Computed values

Compound & Symmetry & Case & Method & Remark & Result \\
\hline
delta-niobium nitride & - & - & r²SCAN & doubtful & E − E$_{WZ}$ -200.7 meV per atom \\
TaNb3As2P2 & Cm & - & GGA-PBE & - & bulk modulus B$_0$ 177 GPa \\
ordered Mo$_{0.5}$W$_{0.5}$O$_2$ & Cmmm, No. 65 & - & LDA & - & electronic DOS in a window of about ±0.2 eV centered on the Fermi energy 0.288 states/eV per atom \\
ordered Ga$_{0.5}$Al$_{0.5}$P$_{0.75}$As$_{0.25}$ & Amm2, No. 38 & +1.8% shear strain between [001] and [010] & GGA-PBEsol & doubtful: the result may have an error that comes from the set-up or the analysis & electron effective mass m* 0.41 m₀ \\